DFT results

crystal & space group & theory & mean separation ⟨d⟩ between nickel and its 6 closest neighbors [Å] \\
\hline
NiTiGeSi & Pm & DFT (PBEsol) & 2.403 \\